DFT results

We ran DD-r2SCAN on Al incorporated on the Y sublattice in cubic yttria (minimum-energy configuration at every charge state) (remark: the supercell may bias an open shell's anisotropy; unreliable, as a carrier is only weakly bound; not checked against measurements) and found that its minimum dE_f/dε over defect orientations for biaxial tensile strain in the (001) plane, q = -1, EF at the VBM is 79 meV/%, its max. slope of formation energy vs. (001) biaxial tensile strain across orientational variants of the defect, q = -1, EF = VBM is 110 meV/%, its dE_f/dε for uniaxial stress ∥ [110] (ε > 0 in tension, q = -1, EF = E_VBM, min. over orientations) is 1 meV/% and its max. dE_f/dε over orientations (uniaxial stress ∥ [110], tensile ε > 0, q = -1, EF = E_VBM) is 63 meV/%.

We ran HSE06 on As incorporated on the Si sublattice next to interstitial O in α-quartz silicon dioxide (minimum-energy configuration at every charge state) (remark: the supercell may bias an open shell's anisotropy; not checked against measurements) and found that its strain derivative of the formation energy in charge state 0 under tensile biaxial strain in the (001) plane is -37 meV/%, its strain sensitivity of the defect formation energy under [100] uniaxial tensile stress, signed minimum over orientations (q = 0) is -25 meV/% and its highest slope of formation energy vs. tensile strain among defect orientations, uniaxial stress along [100], charge 0 is -7 meV/%.

We ran r2SCAN on N incorporated on the O sublattice next to Ti incorporated on the Hf sublattice in monoclinic hafnia (minimum-energy configuration at every charge state) (remark: the supercell may bias an open shell's anisotropy; not checked against measurements) and found that its linear strain dependence of the formation energy under in-plane biaxial tension on (001), defect charge +2, Fermi level pinned at the valence band edge is 86 meV/% and its strain derivative of the defect formation energy under uniaxial tension along [100], charge state +2, Fermi level at the VBM is 52 meV/%.

When Au incorporated on the Si sublattice in β-silicon nitride (minimum-energy configuration at every charge state) is calculated with HSE06 (remark: the supercell may bias an open shell's anisotropy; not checked against measurements), the linear strain dependence of the formation energy under in-plane biaxial tension on (001), defect charge -2, Fermi level pinned at the valence band edge is -334 meV/%, the dE_f/dε for uniaxial stress ∥ [100] (ε > 0 in tension, q = -2, EF = E_VBM, min. over orientations) is -185 meV/% and the max. dE_f/dε over orientations (uniaxial stress ∥ [100], tensile ε > 0, q = -2, EF = E_VBM) is 4 meV/%.

When Rh on Ga's site in InGaZnO4 in P2/m (with its cations ordered, in its lowest form at each charge) is calculated with r2SCAN (remark: the supercell may bias an open shell's anisotropy; not checked against measurements), the strain derivative of the formation energy in charge state 0 under tensile biaxial strain in the (001) plane is -82 meV/% and the slope of defect formation energy vs. axial tensile strain, uniaxial stress in the [100] direction, q = 0 is -19 meV/%.

We ran HSE06 on Cd incorporated on the In sublattice in c-indium(III) oxide (minimum-energy configuration at every charge state) (remark: the supercell may bias an open shell's anisotropy; not checked against measurements) and found that its minimum dE_f/dε over defect orientations for biaxial tensile strain in the (001) plane, charge state 0 is -39 meV/%, its biaxial strain coefficient of the defect formation energy ((001) plane, tensile positive), highest value over all orientations, charge state 0 is -24 meV/%, its strain sensitivity of the defect formation energy under [110] uniaxial tensile stress, signed minimum over orientations (q = 0) is -26 meV/% and its highest slope of formation energy vs. tensile strain among defect orientations, uniaxial stress along [110], charge 0 is 10 meV/%.

We ran r2SCAN on N on O's site next to interstitial Cu in alpha-Al2O3 in R-3c (in its lowest form at each charge) (remark: the supercell may bias an open shell's anisotropy; not checked against measurements) and found that its linear strain dependence of the formation energy under in-plane biaxial tension on (001), defect charge +1, Fermi level pinned at the valence band edge is -82 meV/%, its dE_f/dε for uniaxial stress ∥ [100] (ε > 0 in tension, q = +1, EF = E_VBM, min. over orientations) is -50 meV/% and its max. dE_f/dε over orientations (uniaxial stress ∥ [100], tensile ε > 0, q = +1, EF = E_VBM) is -2 meV/%.

We ran HSE06 on Ti incorporated on the Hf sublattice next to H in an interstitial position in ordered Hf₀.₅Zr₀.₅O₂ in Pc (chemically ordered alloy, most stable configuration at every charge state) (remark: the supercell may bias an open shell's anisotropy; not checked against measurements) and found that its linear strain dependence of the formation energy under in-plane biaxial tension on (001), defect charge -2, Fermi level pinned at the valence band edge is -3 meV/% and its strain derivative of the defect formation energy under uniaxial tension along [100], charge state -2, Fermi level at the VBM is 65 meV/%.

When Mg incorporated on the Ga sublattice in beta-gallium(III) oxide (minimum-energy configuration at every charge state) is calculated with DD-r2SCAN (remark: the supercell may bias an open shell's anisotropy; not checked against measurements), the strain derivative of the formation energy in charge state 0 under tensile biaxial strain in the (001) plane is -67 meV/% and the slope of defect formation energy vs. axial tensile strain, uniaxial stress in the [100] direction, q = 0 is -15 meV/%.

We ran r2SCAN on a N-on-O antisite defect in disilicon dinitride oxide (Si₂N₂O) in Cmc2₁ (minimum-energy configuration at every charge state) (remark: the supercell may bias an open shell's anisotropy; not checked against measurements) and found that its strain derivative of the formation energy in charge state 0 under tensile biaxial strain in the (001) plane is -65 meV/% and its slope of defect formation energy vs. axial tensile strain, uniaxial stress in the [100] direction, q = 0 is -30 meV/%.

When Fe incorporated on the La sublattice in hexagonal lanthana (minimum-energy configuration at every charge state) is calculated with HSE06 (remark: the supercell may bias an open shell's anisotropy; not checked against measurements), the linear strain dependence of the formation energy under in-plane biaxial tension on (001), defect charge +2, Fermi level pinned at the valence band edge is 154 meV/%, the dE_f/dε for uniaxial stress ∥ [100] (ε > 0 in tension, q = +2, EF = E_VBM, min. over orientations) is 7 meV/% and the max. dE_f/dε over orientations (uniaxial stress ∥ [100], tensile ε > 0, q = +2, EF = E_VBM) is 60 meV/%.

When F in an interstitial position next to H in an interstitial position in m-zirconium dioxide (minimum-energy configuration at every charge state) is calculated with r2SCAN (remark: the supercell may bias an open shell's anisotropy; not checked against measurements), the linear strain dependence of the formation energy under in-plane biaxial tension on (001), defect charge +1, Fermi level pinned at the valence band edge is -34 meV/% and the strain derivative of the defect formation energy under uniaxial tension along [100], charge state +1, Fermi level at the VBM is 45 meV/%.

We ran HSE06 on N incorporated on the O sublattice in cuprite copper(I) oxide (minimum-energy configuration at every charge state) (remark: the supercell may bias an open shell's anisotropy; not checked against measurements) and found that its minimum dE_f/dε over defect orientations for biaxial tensile strain in the (001) plane, charge state 0 is -26 meV/%, its biaxial strain coefficient of the defect formation energy ((001) plane, tensile positive), highest value over all orientations, charge state 0 is 21 meV/%, its strain sensitivity of the defect formation energy under [110] uniaxial tensile stress, signed minimum over orientations (q = 0) is -9 meV/% and its highest slope of formation energy vs. tensile strain among defect orientations, uniaxial stress along [110], charge 0 is 10 meV/%.

When C incorporated on the O sublattice in magnesia (MgO) (minimum-energy configuration at every charge state) is calculated with r2SCAN (remark: the supercell may bias an open shell's anisotropy; not checked against measurements), the strain derivative of the formation energy in charge state 0 under tensile biaxial strain in the (001) plane is -98 meV/%, the strain sensitivity of the defect formation energy under [110] uniaxial tensile stress, signed minimum over orientations (q = 0) is -72 meV/% and the highest slope of formation energy vs. tensile strain among defect orientations, uniaxial stress along [110], charge 0 is -21 meV/%.